{"compound": "TaAlO₄", "space_group": "Pbcn, no. 60", "system": "+1% biaxial strain in the (001) plane", "method": "PBEsol", "longest distance from Al to its first shell of neighbours [Å]": 1.938, "strain normal to the (001) plane [%]": -0.855}
{"compound": "AlMo₃", "space_group": "Immm, no. 71", "method": "r2SCAN", "longest distance from Al to its first shell of neighbours [Å]": 3.177}
{"compound": "GaAl₂In₂Y₃N₈", "space_group": "Cm, no. 8", "system": "+2.4% uniaxial strain along [100]", "method": "PBEsol", "longest distance from Al to its first shell of neighbours [Å]": 2.420, "mean transverse strain [%]": -0.297}
{"compound": "Al₅Cu₃Co", "space_group": "P2/m, no. 10", "system": "at 6 GPa", "method": "PBEsol", "longest distance from Al to its first shell of neighbours [Å]": 2.885, "change in volume [%]": -5.015}
{"compound": "ordered Ga₀.₂₅Al₀.₇₅N", "space_group": "Cm, no. 8", "system": "-1.2% biaxial strain in the (001) plane", "method": "PBEsol", "longest distance from Al to its first shell of neighbours [Å]": 1.900, "strain normal to the (001) plane [%]": 0.851}
{"compound": "Al₆Cu₄CoRu", "space_group": "P2/m, no. 10", "system": "at 4.5 GPa", "method": "PBEsol", "longest distance from Al to its first shell of neighbours [Å]": 3.109, "change in volume [%]": -3.106}
{"compound": "Al₂CuAg₂", "space_group": "Immm, no. 71", "system": "+1% biaxial strain in the (001) plane", "method": "PBE", "longest distance from Al to its first shell of neighbours [Å]": 3.011, "strain normal to the (001) plane [%]": -0.656}
{"compound": "AlIn₂Cu₃O₆", "space_group": "C2/m, no. 12", "system": "+2% biaxial strain in the (001) plane", "method": "PBEsol", "longest distance from Al to its first shell of neighbours [Å]": 2.034, "strain normal to the (001) plane [%]": -1.889}